First-principles data

Compound & Symmetry & System & Method & Remark & Result \\
\hline
Rh5NiS8 & I-4m2 & neutral sulfur vacancy (next to 4 Rh), 28-atom cell & MS-PBEl & - & D(E) averaged from about 0.4 eV below to about 0.4 eV above E_F 0.582 states/eV per atom \\
Cd4HgSTe4 & R3m & (11-20) surface, 9.0 Å film & DFT-HSE06 & - & avg. NN distance r_NN 2.699 Å; slab thickness d between the centres of the outermost atoms 7.547 Å; shortest interatomic distance d_min 2.478 Å \\
ZrCrAlC (11-20) & P-6m2 & 4.6 Å film & BLYP & - & D(E) averaged from about 0.2 eV below to about 0.2 eV above E_F 0.547 states/eV per atom; max. atomic spin moment m_s 0.002 μB \\
InAlAsSb & Pmn21 & - & SG4 & doubtful: it includes the strain energy of another functional's geometry & formation enthalpy -0.1 eV atom⁻¹ \\